DFT results

MgSnN2 [I-42d], Al on Mg's site, in equilibrium with the phases into which the crystal would decompose; r²SCAN with HSE06 band edges; defect formation energy with E_F halfway between the VBM and CBM: -0.26 eV
cubic O₃Y₂ [Ia3̄, cubic], Ca(Y)–V(O) complex; HSE06; E_b (positive means attraction) for Ca(Y)[−] + V(O)[2+] ⇌ (Ca(Y)-V(O))[+]: 0.94 eV; E_b (positive means attraction) for Ca(Y)[−] + V(O)[+] ⇌ (Ca(Y)-V(O))[0]: 0.52 eV; E_b (positive means attraction) for Ca(Y)[−] + V(O)[0] ⇌ (Ca(Y)-V(O))[−]: 0.09 eV
O₃PdSr₂ [Immm, orthorhombic], (110)-oriented surface, top layer Sr₂PdO₂, then O, from the bulk band edges; HSE06; ionization potential: 3.76 eV
V7Ga [I4/mmm], (110) surface, ending in 4 V over V3Ga and, on the other side, ending in V3Ga over 4 V; r²SCAN; mean specific surface energy: 2.35 J/m²; mean surface stress (f_xx + f_yy)/2 (tension positive): 1.7 N/m
FePtSb₂Ti₂ [I4̄2d, tetragonal], point defect Se(Sb); r²SCAN with HSE06 band edges (remark: further charges may be stable); number of unpaired electrons (q = +1): 0.00; number of unpaired electrons (q = 0): 1
BaCa₅Te₆ [C2/m, monoclinic], point defect V(Ca), Wyckoff position 4g (0, 0.33, 0), chemical potential limit giving the lowest defect formation energy; r²SCAN+rVV10 with HSE06 band edges; defect formation energy with E_F halfway between the VBM and CBM: 0.77 eV
I₄Na₂Pb [Cmmm, orthorhombic], point defect Tl(Pb); r²SCAN+rVV10 with HSE06 band edges; number of unpaired electrons (q = +1): 0.00; number of unpaired electrons (q = 0): 1; number of unpaired electrons (q = -1): 0.00
AuORb [I4/mmm, tetragonal], (101)-oriented surface, top layer a half layer of Rb, then O; r²SCAN; displacement of surface rubidium atoms away from the middle of the slab: -0.15 Å
WN2 [Fd-3m], interstitial N; r²SCAN with HSE06 band edges (remark: further charges may be stable); no-phonon line energy for hole trapping by the defect in charge state 0: 0.75 eV; Franck-Condon shift d_FC for capture of a hole by a center of charge 0: 0.51 eV; average vibrational quantum for hole capture by a center of charge 0: 99 meV; classical barrier height E_b for nonradiative h⁺ capture at q = 0: 0.03 eV
NASICON-type As₃Hf₂NaO₁₂, point defect Si(As); r²SCAN with HSE06 band edges (remark: further charges may be stable); no-phonon line energy for electron trapping by the defect in charge state 0: 4.42 eV; Franck–Condon shift for electron capture at charge 0: 1.48 eV; mean energy of the phonons coupled to electron capture by a center of charge 0: 68 meV; lower bound on the Huang–Rhys factor S for electron capture in charge state 0: 21.7; classical energy barrier to non-radiative electron capture by the defect in charge state 0: 1.46 eV; peak emission energy E_em for electron capture at charge 0 (if radiative): 2.94 eV
hieratite (F₆K₂Si), (110)-oriented surface, top layer 2 F, then K₂SiF₂, from the bulk band edges; r²SCAN; ionization potential: 9.10 eV
MgIr2 [P63/mmc], (0001) surface, ending in Mg over 3 Ir; r²SCAN; WF: 3.34 eV
AmB₃Eu₄O₁₀ [Cm, monoclinic], neutral point defect V(O), 2a site (0.18, 0, 0.09), O-rich conditions; r²SCAN; defect formation energy (no ionic relaxation): 6.26 eV; Δμ_tot: 2 Bohr magnetons
MgGeAs2 [I-42d], Ge vacancy; r²SCAN with HSE06 band edges (remark: further charges may be stable); number of unpaired electrons (q = +2): 0.00; number of unpaired electrons (q = +1): 1; number of unpaired electrons (q = 0): 0.00; number of unpaired electrons (q = -2): 0.00
Ag2GaAlO4 [P-3m1], (11-20) surface, ending in Ag2GaAlO4 over Ag2GaAlO4, from the bulk band edges; r²SCAN; conduction band minimum below the vacuum level: 3.98 eV
CaSiSr [Pnma, orthorhombic], point defect Li(Sr); HSE06; (0/−) thermodynamic transition level above the valence band edge: 0.01 eV; (0/−) thermodynamic transition level below the conduction band edge: 0.84 eV
HfTi3O8 [P-1], interstitial Ti; HSE06; (4+/3+) thermodynamic transition level above the valence band edge: 2.47 eV; (4+/3+) thermodynamic transition level below the conduction band edge: 1.59 eV; (3+/2+) thermodynamic transition level above the valence band edge: 3.18 eV; (3+/2+) thermodynamic transition level below the conduction band edge: 0.88 eV
Co₂Se [Cmcm, orthorhombic]; r²SCAN+rVV10; cell volume per atom: 15.6 Å3/atom
MgNH [P6/m], (10-10) surface, ending in H over MgN, from the bulk band edges; HSE06; conduction band minimum below the vacuum level: 1.64 eV
ordered Hg₀.₅Zn₀.₅Te [P4̄m2, tetragonal], (001)-oriented surface, top layer a half layer of Hg, then Te; r²SCAN+rVV10; γ_surf: 0.31 J/m²
monoclinic AgS₂Sb [C2/c, monoclinic], point defect V(Sb); r²SCAN with HSE06 band edges (remark: further charges may be stable); (+/−) thermodynamic transition level above the valence band edge: 0.69 eV; (+/−) thermodynamic transition level below the conduction band edge: 1.43 eV; (−/3−) thermodynamic transition level above the valence band edge: 1.23 eV; (−/3−) thermodynamic transition level below the conduction band edge: 0.89 eV
c-In₂O₃, Zn(In)–V(In) complex; HSE06 (remark: the host may rearrange around Zn_In–v_In(+2); the host may rearrange around Zn_In–v_In(+1)); (2+/+) thermodynamic transition level above the valence band edge: 0.43 eV; (2+/+) thermodynamic transition level below the conduction band edge: 2.18 eV
Cs2Hg3I8·H2O [Cm], (010) surface, ending in HgI over I; r²SCAN+rVV10; γ_surf: 0.20 J/m²
F₂NP [Cmc2₁, orthorhombic], point defect N(F); r²SCAN+rVV10 with HSE06 band edges; (+/0) thermodynamic transition level above the valence band edge: 2.06 eV; (+/0) thermodynamic transition level below the conduction band edge: 5.60 eV; (0/−) thermodynamic transition level above the valence band edge: 3.50 eV; (0/−) thermodynamic transition level below the conduction band edge: 4.16 eV; (−/2−) thermodynamic transition level above the valence band edge: 4.60 eV; (−/2−) thermodynamic transition level below the conduction band edge: 3.06 eV